Calculated properties

crystal  symmetry  case  method  remark  E_form [eV]
orthorhombic TiGeO₄  Cmmm, no. 65  neutral oxygen vacancy (next to 1 Ge and 2 Ti), 24-atom supercell, elemental reference states  vdW-DF  doubtful: it includes the strain energy of another functional's geometry  3.8